Simulation summary

- triclinic VSiO(PO₄)₂ [P1̄]: r²SCAN+U formation energy -2.57 eV per atom
- cubic Ti₃Ni₂Zn [Fd3̄m]: r2SCAN meta-GGA (remark: the magnetic order is undecided) net magnetic moment 0.14 μB per atom
- Li3BN2 [P42/mnm]: r2SCAN meta-GGA electronic permittivity by r2SCAN 3.64
- orthorhombic RaHfSe₃ [Pnma]: r2SCAN meta-GGA net magnetic moment 0.00 μB per atom
- hexagonal Ba₂La₃Ru₃ [P6₃/mcm]: r²SCAN+rVV10 net magnetic moment 0.00 μB per atom
- tetragonal K₂Mg₂BiSb [P4mm]: HSE06 hybrid DFT theoretical least direct gap 1.45 eV, theoretical band gap with spin-orbit coupling 1.00 eV
- BaZrN2 [P4/nmm], neutral N vacancy: DFT (PBEsol) change of the net moment by a vacancy 0.00 μB
- orthorhombic OsAsP [Pmn2₁]: r²SCANh theoretical least direct gap 1.73 eV, theoretical band gap with spin-orbit coupling 1.30 eV, density 10.42 g/cm³, energy above competing phases 3 meV/atom
- tetragonal Sr₂IrVO₆ [I4/m], (110) slab: r²SCAN+U surface energy 1.28 J/m²
- trigonal La₈Rh₇ [P3̄m1], (202̄1) slab: r2SCAN meta-GGA surface energy 1.00 J/m²
- orthorhombic CaTaSbO₆ [Pna2₁]: TASK theoretical excess of the least direct gap over the band gap in TASK 0.12 eV
- rhombohedral WCo₃Ge₄ [R3], dilute limit of As doping: r2SCAN meta-GGA heat of solution of As 0.03 eV, heat of solution of As at saturation 0.35 eV, change of volume by one atom of As 0.9 Å³, excess of the heat at saturation over that from the element 0.31 eV
- ZnAl2P2S [P3m1]: r2SCAN meta-GGA volume 20.3 Å³ per atom
- orthorhombic MgBe₃Te₄ [Pmn2₁]: r²SCAN+rVV10 formation energy -0.56 eV per atom
- trigonal TlSi₁₈As₆ [P3̄1m]: r2SCAN meta-GGA net magnetic moment 0.00 μB per atom
- monoclinic Ba₁₂Zn₁₁PdZr₂S₂₈ [Cm]: HSEsol theoretical band gap 1.50 eV
- orthorhombic lithium zirconate (Li₂ZrO₃) [Cmcm]: r2SCAN meta-GGA bulk modulus 118 GPa
- orthorhombic Ca₇Sn₃O₂ [Cmmm]: r2SCAN meta-GGA volume 23.5 Å³ per atom
- monoclinic SrLaScZrO₆ [Pc]: G0W0 with spin-orbit coupling theoretical band gap 6.53 eV
- rock-salt hafnium carbide, (100) slab: r2SCAN meta-GGA adsorption energy of whole CH4 in r2SCAN -0.11 eV
- rhombohedral Ge₂₈Sb₃ [R3m], (404̄1) slab: r²SCAN+rVV10 surface energy 1.13 J/m²
- rhombohedral TiVCN [R3m]: r2SCAN meta-GGA mean surface energy of the equilibrium shape 1.44 J/m², share of the equilibrium shape on its main form of face 100 %, flatness of the equilibrium shape 1, elongation of the equilibrium shape 1, sphericity of the equilibrium shape 0.81, formation energy of a 5 nm particle -1.061 eV per atom
- trigonal KSr₂ThRhZn₃ [P3m1]: r2SCAN meta-GGA shear modulus 6 GPa, Young's modulus 15 GPa
- rock-salt vanadium carbide [Fm3̄m], no spin: r2SCAN meta-GGA density 5.87 g/cm³, cohesive energy 6.67 eV/atom, states at Fermi level 0.536 per eV per atom [experiment: VC (Fm-3m): cohesive energy = 338 kcal/mol; VC (face-centred cubic, Fm-3m): density = 5.77 g/cm³]
- monoclinic ordered Rb₀.₅Li₀.₅Sn [C2/c]: r²SCAN+rVV10 formation energy -0.27 eV per atom
- hexagonal Si₆N₇ [P6/m]: r2SCAN meta-GGA volume 14.3 Å³ per atom
- LiZnGa3As4 [P-43m]: r²SCAN+rVV10 formation energy -0.46 eV per atom
- rhombohedral Sc₂Fe₃Al [R3̄m]: r2SCAN meta-GGA bulk modulus 105 GPa
- monoclinic aluminum telluride (Al₂Te₃) [Cc]: HSE06 hybrid DFT formation energy -0.57 eV per atom [experiment: Al2Te3 (phase not stated): formation enthalpy = -78 kcal/mol (298 K, combustion microbomb calorimetry)]
- orthorhombic Ga₃Te₂Se [Cmcm]: r²SCAN+rVV10 volume 28.4 Å³ per atom
- tetragonal Li₂PrBO₄ [I4̄2m], (310) slab: r2SCAN meta-GGA (remark: perhaps lowered by a distortion) surface energy 1.03 J/m²
- triclinic K₁₆PdTi₁₅S₄₀ [P1]: r²SCANh formation energy -1.51 eV per atom